| formula | space group | case | theory | lattice strain perpendicular to the (0001) planes [%] |
|---|---|---|---|---|
| GeBi4Te7 | P-3m1 | -3% biaxial strain in the (0001) plane | r2SCAN+rVV10 | 3.244 |